Calculated properties

compound, space group, case, experimental value, functional, remark, calculated band gap [eV]
RuV2B2, No. 127, -, -, r²SCAN, -, 0.00
RbSc5S8, C2/m, -, -, r²SCAN, -, 1.89
Mg2BaSi2O7, No. 15, -, -, HSE06, -, 6.47
Zn2CdZr2, No. 139, -, -, r²SCAN, -, 0.00
SrCaS2, P4/mmm, -, -, HSE06, -, 3.44
Na2S4O6·2H2O, No. 5, -, -, HSE06, -, 4.82
pyrite-type MgTe2, -, -, -, HSE06, -, 1.82
ordered MgSe0.8S0.2, No. 166, -, -, G0W0 with spin-orbit coupling, -, 3.49
Sr3K2I8, No. 12, start: HSE06, -, GW (G₀W₀@HSE06), -, 6.65
Ga2SiTe, No. 122, -, -, HSE06, -, 1.45
GeTe2O6, No. 14, -, -, HSE06, -, 5.38
ilmenite-type MnSnO3, R-3, -, -, HSE06, -, 2.39
FeCu2O4, No. 74, -, -, r2SCAN+U+rVV10, -, 0.61
C2F6, No. 12, -, -, GW (G₀W₀@r2SCAN), -, 14.23
Co19Dy5P12, No. 189, -, -, r²SCAN, 4f levels left out, 0.00
CaBeO2, P3121, -, -, HSE06, -, 6.87
α-ScO2H, -, -, -, HSE06, -, 6.55
Na2Cs2B10O17, No. 15, -, -, HSE06, -, 6.64
ordered Ga0.75Al0.25Se, No. 186, -, -, HSE06, -, 1.83
CsSb5Te8, C2/m, -, -, r2SCAN+rVV10, -, 0.43
Ga2MgSiAs4, No. 121, -, -, DD-r2SCANH with spin-orbit coupling, -, 1.62
Y5Ge3, No. 193, -, "band gap 0 eV (metallic, no gap)", r²SCAN, -, 0.00
GaIrZr4, No. 97, -, -, r²SCAN, -, 0.00
zinc-blende GaAs, No. 216, -, band gap 1.4 eV (300 K), DD-r2SCANH with spin-orbit coupling, -, 1.36